Calculated properties

* L11 PtCu [R-3m]: DFT (PBE) DOS near EF (about ±0.2 eV) 0.439 states/eV per atom, average vF 7.315 10⁵ m/s
* GaAlBi2 [R3m]: PBE+rVV10L (remark: doubtful) DOS near EF (about ±0.2 eV) 0.060 states/eV per atom